Calculated properties

Within PBEsol, C-site B (B_{C}) (site 3 of 5) in HfZr₃MoC₅ (hafnium zirconium molybdenum carbide) in R3m, no. 160 (substituted fraction x = 1/15) is found to have a density of states N(E) averaged over approximately EF ± 0.4 eV of 0.279 states/eV per atom. Zn-site Cu (Cu_{Zn}) (site 1 of 4) in ordered Zr₀.₂₅Ti₀.₇₅Zn₂ in P3m1, no. 156 (substituted fraction x = 1/24) was studied in PBEsol+DMFT, where its maximum long-time d-shell magnetic moment in the paramagnetic phase equals 1.006 μ_B and its largest instantaneous d-shell magnetic moment equals 1.932 μ_B. Within AM05, a (1 0 0)-oriented surface of YRh₂GaSi (yttrium rhodium gallium silicide) in P4/nmm, no. 129 (d_slab = 8.1 Å) (remark: doubtful: it includes the strain energy of another functional's geometry) is found to have a specific surface energy of 1.75 J m⁻². Within PBEsol, the neutral Ni vacancy (V_{Ni}) (site 2 of 3) in ScNi₇ intermetallic in P-6m2, no. 187 (24-atom supercell, Sc-rich conditions) is found to have a defect formation enthalpy ΔHf of 1.02 eV.